First-principles data

Gd-doped tetragonal (P42/nmc) HfO₂ with Gd on 12.5% of cation sites and compensating vacancies on 3.12% of O sites, clamped to the polar phase's (111) plane at 0% biaxial strain, in its own lowest orientation, one quasi-random Hf28Gd4O62 cell by r²SCAN+rVV10 (remark: not checked against measurements; the tetragonal cell is distorted, and is tetragonal only on average) → mean electronic dielectric constant 4.66
cation-anion co-doped m-HfO₂ (P21/c), Al on 6.25% of cation sites, H on 3.12% of anion sites, stress-free, one quasi-random Hf30Al2O62H2 cell by r²SCAN+rVV10 (remark: not checked against measurements) → mean electronic dielectric constant 4.52
HfO₂, tetragonal, S.G. P42/nmc, cation sites 6.25% La and 6.25% V, stress-free, one quasi-random Hf28La2V2O64 cell by r²SCAN+rVV10 (remark: not checked against measurements; the tetragonal cell is distorted, and is tetragonal only on average; the cell is held, and may deform if free) → mean electronic dielectric constant 4.86
HfO₂ (polar orthorhombic, Pca2_1) co-doped with Al on 3.12% and Y on 3.12% of cation sites, with charge-compensating vacancies on 1.56% of the O sublattice, stress-free, one quasi-random Hf30AlYO63 cell by LDA (remark: not checked against measurements) → mean electronic dielectric constant 5.05